Compound & Space group & System & Theory & Remark & Theoretical energy band gap [eV] \\
\hline
CdGa4P4Se & R3m, no. 160 & under uniaxial strain of +0.5% in the [0001] direction & GW (G0W0@PBE) & - & 2.04 \\
NaTlS & P3m1, no. 156 & - & r2SCAN0 & - & 3.22 \\
MnCu2Al3 & Cmmm & - & HISS & doubtful: it relaxed to a cell whose proportions differ from the given one's by over 8% & 0.00 \\
SrYAuSe3 & Cmcm & - & hybrid DFT (HSE06) & - & 2.01 \\